Simulation summary

| compound | space group | system | theory | remark | site spin magnetisation (Voronoi-cell integration) [electrons] |
|---|---|---|---|---|---|
| monoclinic HfO2 | P21/c | F on O's site next to interstitial N, charge +1, spin 1/2, on the O site with 3 Hf at a mean 2.08 Å, about C1 symmetry, nucleus: Hf with 7 O at 2.04 to 2.31 Å and 1 N at 2.78 Å, 2.78 Å from the atom with the most spin | r2SCAN on HSE06 geometries | this charge is never the stable one | 0.003 |
| 4H-SiC | - | native Si interstitial (Si(i)), 4H polytype, charge -1, spin 1/2, about C1 symmetry, nucleus: C with 4 Si at 1.87 to 1.92 Å, 2.66 Å from the atom with the most spin | r2SCAN on HSE06 geometries | this charge is never the stable one | 0.045 |
| diamond cubic Si | - | vanadium interstitial, charge +2, spin 3/2, about Td symmetry, nucleus: Si with 4 Si at 2.34 to 2.35 Å, 4.82 Å from the atom with the most spin, mean of 4 alike | r2SCAN on HSE06 geometries | - | 0.017 |
| α-quartz SiO2 | P3_221, #154 | Ag incorporated on the Si sublattice (Ag(Si)), charge 0, spin 1/2, about C2 symmetry, nucleus: Si with 4 O at 1.61 to 1.62 Å, 4.13 Å from the atom with the most spin, mean of 2 alike | DD-PBE0 on HSE06 geometries | HSE06, which gave the structure, may spread the hole too far | 0.001 |
| beta-Si3N4 | - | native Si interstitial (Si(i)), charge -1, spin 1/2, about Cs symmetry, nucleus: Si with 4 N at 1.83 to 1.84 Å and 1 Si at 2.28 Å, 2.28 Å from the atom with the most spin | DD-PBE0 on HSE06 geometries | - | -0.002 |
| zinc-blende SiGe | - | Cu interstitial (Cu(i)), an ordered alloy, charge 0, spin 1/2, about Td symmetry, nucleus: Cu with 4 Si at 2.45 Å and 6 Ge at 2.80 to 2.81 Å, part of the defect and with the most spin | DD-PBE0 on HSE06 geometries | probably depends on the cell's size | 0.125 |